Q: What does DFT-PBEsol give for the band of the bend of OH bonded to Si (mixed with the antisymmetric Si-O stretch of O bonded to two Si; the 2nd highest in wavenumber of 3 such; one mode per cell) at the reacting site before the step O-H* + O-SiMe2(NMe2)* → (O)2SiMe2* + HNMe2 (earlier: SiMe2(NMe2)2 binds at O-H and loses NMe2 as HNMe2) on amorphous SiO2 with 4.1 OH/nm² (1.5 nm² supercell) (remark: not checked against measurements; one small patch, and a learned potential made the glass; rough, from few k-points)?
A: The IIR per cell (in-plane, x + y) is 67 km/mol.